When the (010) monoclinic Li2TeS3 surface (P2_1/c) (11.3 Å film) is calculated with r2SCAN, the electron work function is 5.73 eV.

We ran r2SCAN on rhombohedral Mg2Pb3S3Se2 (R3m) and found that its calculated band-gap energy is 0.86 eV.